With GGA-PBE, we obtain for Zr2GeSiO8 (I-4) (+1.6% uniaxial strain along [100]) a lattice constant c of 10.62 Å, a ρ of 5.429 g/cm³, a mean NN distance of 1.805 Å, a shortest Si nearest-neighbour distance of 1.675 Å, a d_max from Si to its first coordination shell of 1.679 Å and an average transverse strain of -0.517 %.

Calculations on SnHfZrPb3O9 (Pm) (+0.5% uniaxial strain along [100]) with PET-OMat-S (machine-learned potential) yield a total energy per atom referenced to zero strain of 0.159 meV atom⁻¹ and a uniaxial stress (+ tensile, − compressive) of 0.693 GPa.

Calculations on γ-Zn3P2O8 (P2_1/c) (-1% uniaxial strain along [010]) with PET-OMAD-S (machine-learned potential) yield a total energy per atom referenced to zero strain of 0.194 meV atom⁻¹ and a uniaxial stress (+ tensile, − compressive) of -0.514 GPa.

With SevenNet-l3i5 (machine-learned potential), we obtain for YGaBN3 (P3m1) (remark: without LO-TO splitting) a highest optical phonon frequency at Γ of 1048 cm^-1.